{"formula": "amorphous Ga-Zn oxide (Ga:Zn = 1:2)", "case": "Zn atom (bonded to 4 O; 3.35 Å from the defect) at an O vacancy (charge 0; the missing O was bonded to 1 Ga and 3 Zn; nearest metals Zn at 1.5 Å, Ga at 1.7 Å, Zn at 2.2 Å, Zn at 2.2 Å and Zn at 3.3 Å)", "xc": "DFT-r2SCAN", "remark": "such values missed their lab check; a learned potential made the glass", "⁶⁷Zn NQCC (C_Q) [MHz]": -19.5, "quadrupolar asymmetry parameter η_Q": 0.77}
{"formula": "Ru(10-11) with one top-layer Ru atom replaced by Ti", "xc": "rev-vdW-DF2", "remark": "this method missed its lab check on pure metals", "substitutional energy of Ti at the Ru site (μ_Ti and μ_Ru from the pure solids) [eV]": -1.49, "segregation energy ΔE_seg referenced to a like site 4.4 Å beneath the surface (negative values favour this site) [eV]": -0.40}
{"formula": "clean α-Al2O3(1-102) surface", "case": "ordered monolayer of the alcohol C8H18O (R-OH → RO* + H*, R = octyl, H* on a surface anion), 2.74 molecules per nm², 2 per cell", "xc": "optB88-vdW on rev-vdW-DF2 geometries", "remark": "this kind of calculation missed its lab check; such changes were mostly too negative", "coating-induced vacuum level shift without band bending [eV]": -0.53}
{"formula": "initially adsorbate-free p(2×2) buckled-dimer Si0.5Ge0.5(100), bearing 3.3 adsorbed H atoms per nm²", "case": "removal of one surface atom as GeH4(g), 1.23 nm² cell", "xc": "rev-vdW-DF2//r2SCAN+rVV10", "remark": "not checked against measurements; an upper bound; one random arrangement of the alloy", "E_rem, lowest value among the sites found, any ligands sourced from the surface [eV]": 4.29}